Task: estimate the r2SCAN result for orthorhombic CaMgCu₁₀ in Pmmm.
Answer: plasma frequency ωp 5.89 eV, root mean square (RMS) electron velocity on the Fermi surface 7.86 ×10⁵ m/s, product of resistivity and mean free path 11.6 ×10⁻¹⁶ Ω m², smallest principal plasma frequency 5.18 eV, maximum Drude plasma frequency 7.04 eV and ρλ product along the best axis 8.63 ×10⁻¹⁶ Ω m²

Q: What does r2SCAN give for cubic MgNi₄Rh in F-43m?
A: The plasma frequency ωp is 4.19 eV, the root mean square (RMS) electron velocity on the Fermi surface is 2.63 ×10⁵ m/s, the product of resistivity and mean free path is 10.3 ×10⁻¹⁶ Ω m² and the spin polarization of the current is 45 %.

Q: What does r2SCAN give for ZrPtAl5 in P4/mmm?
A: The plasma frequency ωp is 4.82 eV, the root mean square (RMS) electron velocity on the Fermi surface is 7.11 ×10⁵ m/s, the product of resistivity and mean free path is 16.3 ×10⁻¹⁶ Ω m², the smallest principal plasma frequency is 3.34 eV, the maximum Drude plasma frequency is 5.41 eV and the ρλ product along the best axis is 13.2 ×10⁻¹⁶ Ω m².

Task: estimate the r2SCAN result for orthorhombic Sc₃Hf₂Zn₃ in Immm.
Answer: plasma frequency ωp 3.07 eV, root mean square (RMS) electron velocity on the Fermi surface 3.49 ×10⁵ m/s, product of resistivity and mean free path 19.3 ×10⁻¹⁶ Ω m², smallest principal plasma frequency 2.16 eV, maximum Drude plasma frequency 3.91 eV and ρλ product along the best axis 12.6 ×10⁻¹⁶ Ω m²

Q: What does r2SCAN give for tetragonal SrPtSn₂Ge in I4mm?
A: The plasma frequency ωp is 3.80 eV, the root mean square (RMS) electron velocity on the Fermi surface is 7.29 ×10⁵ m/s, the product of resistivity and mean free path is 26.2 ×10⁻¹⁶ Ω m², the smallest principal plasma frequency is 3.76 eV, the maximum Drude plasma frequency is 3.82 eV and the ρλ product along the best axis is 23.8 ×10⁻¹⁶ Ω m².

Q: What does r2SCAN give for Pd4Zn in R-3m?
A: The plasma frequency ωp is 5.76 eV, the root mean square (RMS) electron velocity on the Fermi surface is 5.30 ×10⁵ m/s, the product of resistivity and mean free path is 9.18 ×10⁻¹⁶ Ω m², the smallest principal plasma frequency is 4.95 eV, the maximum Drude plasma frequency is 6.12 eV and the ρλ product along the best axis is 7.46 ×10⁻¹⁶ Ω m².

Q: What does r2SCAN+rVV10 give for monoclinic PdSn₄Se₃ in Pm?
A: The plasma frequency ωp is 3.50 eV, the root mean square (RMS) electron velocity on the Fermi surface is 7.90 ×10⁵ m/s, the product of resistivity and mean free path is 34.4 ×10⁻¹⁶ Ω m², the smallest principal plasma frequency is 0.74 eV, the maximum Drude plasma frequency is 4.27 eV and the ρλ product along the best axis is 23.1 ×10⁻¹⁶ Ω m².

Task: estimate the r2SCAN result for rhombohedral Fe₄Co₈Al₃Si in R-3m.
Answer: plasma frequency ωp 5.42 eV, root mean square (RMS) electron velocity on the Fermi surface 8.54 ×10⁵ m/s, product of resistivity and mean free path 14.5 ×10⁻¹⁶ Ω m², smallest principal plasma frequency 5.12 eV, maximum Drude plasma frequency 5.56 eV and ρλ product along the best axis 13.7 ×10⁻¹⁶ Ω m²